Computed values

DD-r²SCAN gives interstitial H in theta-Al2O3 [C2/m] (in its lowest form at each charge) (remark: not checked against measurements) a lowest principal value of the force dipole tensor at defect charge q = +1, Fermi level at the top of the valence band (positive when it dilates the crystal) of -1.1 eV, an intermediate principal component of the defect elastic dipole in charge state +1, Fermi energy at the valence-band maximum, positive for a defect that expands the host of 3.7 eV and a largest elastic dipole eigenvalue at charge +1, Fermi energy at the valence-band maximum (positive if the lattice expands) of 6.5 eV. r2SCAN gives a defect pair of a gallium monovacancy and an oxygen dopant on a nitrogen site in wurtzite GaN (minimum-energy configuration at every charge state) (remark: not checked against measurements) a lowest principal value of the force dipole tensor at defect charge q = -2, Fermi level at the top of the valence band (positive when it dilates the crystal) of 0.5 eV, an intermediate principal component of the defect elastic dipole in charge state -2, Fermi energy at the valence-band maximum, positive for a defect that expands the host of 1.6 eV and a largest elastic dipole eigenvalue at charge -2, Fermi energy at the valence-band maximum (positive if the lattice expands) of 4.7 eV. HSE06 gives a zinc–oxygen divacancy in InGaZnO4 [P2/m, #10] (cation-ordered structure, lowest-energy configuration for each charge state) (remark: not checked against measurements) a lowest eigenvalue of the elastic dipole tensor in charge state 0 (positive for lattice expansion) of -3.3 eV, an intermediate eigenvalue of the elastic dipole tensor in charge state 0 (positive for lattice expansion) of 0.9 eV and an elastic dipole tensor, max. principal value (q = 0, > 0 for expansion) of 6.6 eV. DD-r²SCAN predicts that a platinum dopant on a silicon site in low quartz (SiO2) (minimum-energy configuration at every charge state) (remark: a doubtful state; the supercell may bias an open shell's anisotropy; depends on the cell's size; not checked against measurements) has a lowest principal value of the force dipole tensor at defect charge q = -1, Fermi level at the top of the valence band (positive when it dilates the crystal) of -1.7 eV, an intermediate principal component of the defect elastic dipole in charge state -1, Fermi energy at the valence-band maximum, positive for a defect that expands the host of 10.0 eV and a largest elastic dipole eigenvalue at charge -1, Fermi energy at the valence-band maximum (positive if the lattice expands) of 18.9 eV. DD-r²SCAN predicts that a bismuth dopant on a hafnium site in monoclinic HfO2 [P2_1/c, #14] (minimum-energy configuration at every charge state) (remark: not checked against measurements) has a lowest principal value of the force dipole tensor at defect charge q = -1, Fermi level at the top of the valence band (positive when it dilates the crystal) of 13.0 eV, an intermediate principal component of the defect elastic dipole in charge state -1, Fermi energy at the valence-band maximum, positive for a defect that expands the host of 16.6 eV and a largest elastic dipole eigenvalue at charge -1, Fermi energy at the valence-band maximum (positive if the lattice expands) of 20.7 eV. r2SCAN gives a defect pair of an aluminum monovacancy and a magnesium dopant on an aluminum site in wurtzite AlN [P6_3mc, #186] (in the lowest-energy configuration along its migration path) (remark: the pair may not be bound; a rival form or path lies close; not checked against measurements) a lowest principal value of the force dipole tensor at defect charge q = -4, Fermi level at the top of the valence band (positive when it dilates the crystal) of -12.0 eV, an intermediate principal component of the defect elastic dipole in charge state -4, Fermi energy at the valence-band maximum, positive for a defect that expands the host of 34.3 eV and a largest elastic dipole eigenvalue at charge -4, Fermi energy at the valence-band maximum (positive if the lattice expands) of 35.1 eV. r2SCAN gives a defect pair of a nitrogen dopant on an oxygen site and a carbon dopant on an oxygen site in monoclinic ZrO2 [P2_1/c, #14] (minimum-energy configuration at every charge state) (remark: not checked against measurements) a lowest principal value of the force dipole tensor at defect charge q = +3, Fermi level at the top of the valence band (positive when it dilates the crystal) of 0.2 eV, an intermediate principal component of the defect elastic dipole in charge state +3, Fermi energy at the valence-band maximum, positive for a defect that expands the host of 5.8 eV and a largest elastic dipole eigenvalue at charge +3, Fermi energy at the valence-band maximum (positive if the lattice expands) of 11.9 eV. HSE06 predicts that a defect pair of a gallium monovacancy and a boron dopant on a gallium site in monoclinic Ga2O3 (in the lowest-energy configuration along its migration path) (remark: a rival form or path lies close; not checked against measurements) has a lowest principal value of the force dipole tensor at defect charge q = -3, Fermi level at the top of the valence band (positive when it dilates the crystal) of -6.5 eV, an intermediate principal component of the defect elastic dipole in charge state -3, Fermi energy at the valence-band maximum, positive for a defect that expands the host of 1.1 eV and a largest elastic dipole eigenvalue at charge -3, Fermi energy at the valence-band maximum (positive if the lattice expands) of 12.0 eV. r2SCAN predicts that a selenium dopant on an oxygen site in bixbyite In2O3 (minimum-energy configuration at every charge state) (remark: not checked against measurements) has a lowest eigenvalue of the elastic dipole tensor in charge state 0 (positive for lattice expansion) of 14.2 eV, an intermediate eigenvalue of the elastic dipole tensor in charge state 0 (positive for lattice expansion) of 17.0 eV and an elastic dipole tensor, max. principal value (q = 0, > 0 for expansion) of 25.8 eV. PBEsol predicts that a boron interstitial defect in β-Si3N4 (in the lowest-energy configuration along its migration path) (remark: not checked against measurements) has a lowest principal value of the force dipole tensor at defect charge q = +1, Fermi level at the top of the valence band (positive when it dilates the crystal) of 4.1 eV, an intermediate principal component of the defect elastic dipole in charge state +1, Fermi energy at the valence-band maximum, positive for a defect that expands the host of 5.5 eV and a largest elastic dipole eigenvalue at charge +1, Fermi energy at the valence-band maximum (positive if the lattice expands) of 20.0 eV. r2SCAN gives a defect pair of a phosphorus-on-indium antisite defect and an oxygen dopant on a phosphorus site in zinc blende InP (minimum-energy configuration at every charge state) a lowest principal value of the force dipole tensor at defect charge q = +3, Fermi level at the top of the valence band (positive when it dilates the crystal) of -0.9 eV, an intermediate principal component of the defect elastic dipole in charge state +3, Fermi energy at the valence-band maximum, positive for a defect that expands the host of -0.9 eV and a largest elastic dipole eigenvalue at charge +3, Fermi energy at the valence-band maximum (positive if the lattice expands) of 5.7 eV. DD-r²SCAN predicts that a fluorine dopant on an oxygen site in rutile GeO2 [P4_2/mnm, #136] (minimum-energy configuration at every charge state) (remark: not checked against measurements) has a lowest principal value of the force dipole tensor at defect charge q = +1, Fermi level at the top of the valence band (positive when it dilates the crystal) of -4.5 eV, an intermediate principal component of the defect elastic dipole in charge state +1, Fermi energy at the valence-band maximum, positive for a defect that expands the host of 3.1 eV and a largest elastic dipole eigenvalue at charge +1, Fermi energy at the valence-band maximum (positive if the lattice expands) of 9.7 eV. PBEsol predicts that interstitial P in zinc-blende ZnS [F-43m] (in the lowest form on its migration path) (remark: a rival form or path lies close; not checked against measurements) has a lowest principal value of the force dipole tensor at defect charge q = -1, Fermi level at the top of the valence band (positive when it dilates the crystal) of 5.1 eV, an intermediate principal component of the defect elastic dipole in charge state -1, Fermi energy at the valence-band maximum, positive for a defect that expands the host of 5.4 eV and a largest elastic dipole eigenvalue at charge -1, Fermi energy at the valence-band maximum (positive if the lattice expands) of 19.5 eV. HSE06 gives interstitial N in BN [F-43m] (in its lowest form at each charge) (remark: not checked against measurements) a lowest eigenvalue of the elastic dipole tensor in charge state 0 (positive for lattice expansion) of 11.3 eV, an intermediate eigenvalue of the elastic dipole tensor in charge state 0 (positive for lattice expansion) of 23.1 eV and an elastic dipole tensor, max. principal value (q = 0, > 0 for expansion) of 44.9 eV. HSE06 gives As on Si's site next to interstitial O in 4H-SiC [P63mc] (in its lowest form at each charge) (remark: not checked against measurements) a lowest principal value of the force dipole tensor at defect charge q = +1, Fermi level at the top of the valence band (positive when it dilates the crystal) of 7.0 eV, an intermediate principal component of the defect elastic dipole in charge state +1, Fermi energy at the valence-band maximum, positive for a defect that expands the host of 12.2 eV and a largest elastic dipole eigenvalue at charge +1, Fermi energy at the valence-band maximum (positive if the lattice expands) of 31.9 eV. PBEsol gives an oxygen interstitial defect in diamond cubic Si (in the lowest-energy configuration along its migration path) (remark: the same calculation in r2SCAN missed its lab check) a lowest eigenvalue of the elastic dipole tensor in charge state 0 (positive for lattice expansion) of 2.2 eV, an intermediate eigenvalue of the elastic dipole tensor in charge state 0 (positive for lattice expansion) of 2.3 eV and an elastic dipole tensor, max. principal value (q = 0, > 0 for expansion) of 15.7 eV. HSE06 gives a vacancy of As next to interstitial H in CuAu-I ordered InGaAs2 [P-4m2] (an ordered alloy, in its lowest form at each charge) (remark: not checked against measurements) a lowest eigenvalue of the elastic dipole tensor in charge state 0 (positive for lattice expansion) of -13.2 eV, an intermediate eigenvalue of the elastic dipole tensor in charge state 0 (positive for lattice expansion) of -2.1 eV and an elastic dipole tensor, max. principal value (q = 0, > 0 for expansion) of 4.4 eV. r2SCAN gives a nickel dopant on an yttrium site in bixbyite Y2O3 (minimum-energy configuration at every charge state) (remark: not checked against measurements) a lowest principal value of the force dipole tensor at defect charge q = +1, Fermi level at the top of the valence band (positive when it dilates the crystal) of -18.4 eV, an intermediate principal component of the defect elastic dipole in charge state +1, Fermi energy at the valence-band maximum, positive for a defect that expands the host of -18.4 eV and a largest elastic dipole eigenvalue at charge +1, Fermi energy at the valence-band maximum (positive if the lattice expands) of -15.4 eV. r2SCAN gives a substitutional rhodium atom in diamond (C) (minimum-energy configuration at every charge state) a lowest eigenvalue of the elastic dipole tensor in charge state 0 (positive for lattice expansion) of 31.0 eV, an intermediate eigenvalue of the elastic dipole tensor in charge state 0 (positive for lattice expansion) of 31.0 eV and an elastic dipole tensor, max. principal value (q = 0, > 0 for expansion) of 42.7 eV. HSEsol predicts that an yttrium dopant on a tin site in tetragonal rutile SnO2 (minimum-energy configuration at every charge state) (remark: not checked against measurements) has a lowest principal value of the force dipole tensor at defect charge q = -1, Fermi level at the top of the valence band (positive when it dilates the crystal) of 9.4 eV, an intermediate principal component of the defect elastic dipole in charge state -1, Fermi energy at the valence-band maximum, positive for a defect that expands the host of 16.3 eV and a largest elastic dipole eigenvalue at charge -1, Fermi energy at the valence-band maximum (positive if the lattice expands) of 16.6 eV. DD-r²SCAN gives a defect pair of a magnesium dopant on a hafnium site and a fluorine dopant on an oxygen site in HfZrO4 [Pc, #7] (ordered alloy, ground-state structure in each charge state) (remark: not checked against measurements) a lowest principal value of the force dipole tensor at defect charge q = -1, Fermi level at the top of the valence band (positive when it dilates the crystal) of -1.7 eV, an intermediate principal component of the defect elastic dipole in charge state -1, Fermi energy at the valence-band maximum, positive for a defect that expands the host of 1.2 eV and a largest elastic dipole eigenvalue at charge -1, Fermi energy at the valence-band maximum (positive if the lattice expands) of 3.4 eV. DD-r²SCAN predicts that Na on Zn's site next to a vacancy of O in wurtzite ZnO [P63mc] (in its lowest form at each charge) (remark: not checked against measurements) has a lowest principal value of the force dipole tensor at defect charge q = -1, Fermi level at the top of the valence band (positive when it dilates the crystal) of -4.8 eV, an intermediate principal component of the defect elastic dipole in charge state -1, Fermi energy at the valence-band maximum, positive for a defect that expands the host of -4.6 eV and a largest elastic dipole eigenvalue at charge -1, Fermi energy at the valence-band maximum (positive if the lattice expands) of -1.2 eV. HSE06 predicts that a defect pair of an oxygen monovacancy and a carbon dopant on an oxygen site in wurtzite BeO [P6_3mc, #186] (in the lowest-energy configuration along its migration path) (remark: a rival form or path lies close; not checked against measurements) has a lowest eigenvalue of the elastic dipole tensor in charge state 0 (positive for lattice expansion) of 9.0 eV, an intermediate eigenvalue of the elastic dipole tensor in charge state 0 (positive for lattice expansion) of 15.7 eV and an elastic dipole tensor, max. principal value (q = 0, > 0 for expansion) of 16.8 eV. r2SCAN gives a zinc dopant on a silicon site in zinc blende SiGe (ordered alloy, ground-state structure in each charge state) (remark: not checked against measurements) a lowest principal value of the force dipole tensor at defect charge q = -1, Fermi level at the top of the valence band (positive when it dilates the crystal) of -3.7 eV, an intermediate principal component of the defect elastic dipole in charge state -1, Fermi energy at the valence-band maximum, positive for a defect that expands the host of 3.8 eV and a largest elastic dipole eigenvalue at charge -1, Fermi energy at the valence-band maximum (positive if the lattice expands) of 3.8 eV. HSE06 predicts that an oxygen–magnesium divacancy in periclase (MgO) (minimum-energy configuration at every charge state) (remark: the supercell may bias an open shell's anisotropy; not checked against measurements) has a lowest principal value of the force dipole tensor at defect charge q = -1, Fermi level at the top of the valence band (positive when it dilates the crystal) of 1.6 eV, an intermediate principal component of the defect elastic dipole in charge state -1, Fermi energy at the valence-band maximum, positive for a defect that expands the host of 4.6 eV and a largest elastic dipole eigenvalue at charge -1, Fermi energy at the valence-band maximum (positive if the lattice expands) of 4.6 eV.